When gaseous ZrF4 (name: zirconium tetrafluoride) is calculated with ωB97X-D3(BJ), the Zr-F distance (center to ligand) is 1.900 Å, the smallest F-Zr-F angle is 109 degrees and the largest F-Zr-F angle is 110 degrees.